When an orthorhombic intermetallic Au$_{2}$Zn$_{2}$Al(110) slab (Cmc2$_{1}$, No. 36) (12.5-Å-thick slab) is calculated with HSE12, the N(E) within ~0.2 eV of E$_{F}$ is 0.209 states/eV per atom. We ran r2SCAN on cubic Li$_{4}$V$_{4}$Os$_{4}$Sn$_{3}$Pb (P$\bar{4}$3m, No. 215) and found that its ΔE$_{f}$ is -0.2 eV/atom. When neutral interstitial hydrogen ($\mathrm{H_{i}}$) in rhombohedral CsClF$_{6}$ (R$\bar{3}$, No. 148) (supercell of 24 atoms) is calculated with r2SCAN, the total magnetic moment per cell is 1 μ_B and the maximum spin magnetic moment on a single atom is 0.467 μ_B. When Si substituting for Ge (9-fold site) in Pd3Ni4Ge4 (Imm2) (1 in 12) is calculated with HSE03, the N(E) within ~0.4 eV of E$_{F}$ is 0.307 states/eV per atom. We ran mBEEF on tetragonal platinum telluride Pt$_{8}$Te (I4/mmm, No. 139) and found that its N(E) within ~0.2 eV of E$_{F}$ is 0.919 states/eV per atom. When an ultrathin sheet of orthorhombic zirconium tin telluride ZrSnTe$_{4}$ (Cmc2$_{1}$, No. 36) (2 ML) is calculated with HSE06+D3(BJ), the electron affinity (EA) is 3.9 eV. When a neutral S vacancy (site 1 of 3) in a sheet of Pt2S3Se (36-atom cell, from the pure elements) is calculated with HSE06, the energy of formation is 2.1 eV. We ran r2SCAN on monoclinic intermetallic YSc$_{3}$Pt$_{4}$Ag$_{4}$ (Cm, No. 8) and found that its density is 10.68 g/cc, its average nearest-neighbor distance is 2.747 Å, its cell length a is 9.042 Å, its lattice constant b is 10.95 Å, its c is 5.044 Å and its β angle of the conventional unit cell is 116.7 °. We ran r2SCAN+rVV10 on an orthorhombic perovskite SrNbO$_{3}$(100) slab (11.3-Å-thick slab) and found that its vacuum work function is 2.9 eV. We ran HSE06 on monoclinic Cd$_{3}$Zn$_{3}$Se$_{2}$Te$_{4}$ (Pm, No. 6) and found that its computed largest energy gap near the Fermi level is 1.608 eV and its computed energy gap between occupied and unoccupied states is 1.608 eV. When an orthorhombic Ti$_{3}$SiC(001) slab (Pnma, No. 62) (11.8-Å-thick slab) is calculated with PBEsol, the N(E) within ~0.2 eV of E$_{F}$ is 0.855 states/eV per atom. When a tetragonal Y$_{3}$Te$_{2}$Se(110) slab (I4/mmm, No. 139) (5.9-Å-thick slab) is calculated with HISS, the vacuum work function is 3.2 eV. When the neutral bismuth vacancy ($\mathrm{V_{Bi}}$) (site 2 of 3) in monoclinic scandium bismuth selenide Sc$_{3}$Bi$_{2}$Se (C2/m, No. 12) (supercell of 36 atoms) is calculated with r2SCAN, the average outward displacement of the defect's nearest neighbors is -0.022 Å and the largest host-atom relaxation distance is 0.059 Å. When chlorine incorporated on the boron sublattice ($\mathrm{Cl_{B}}$) in AlB2-type titanium diboride (1/16 substitution) is calculated with r2SCAN, the N(E) within ~0.4 eV of E$_{F}$ is 0.339 states/eV per atom. We ran PET-OMat-S+D3(BJ) (machine-learned potential) on a neutral Se vacancy (4-fold site) in Rb2Se5 (C2/m) (28-atom cell, Se-rich) and found that its energy of formation is 1.0 eV. When a neutral S vacancy in Rb2Zn2OS2 (C2/m) (28-atom cell, from the pure elements) is calculated with r2SCAN+D3(BJ), the energy of formation is 4.0 eV.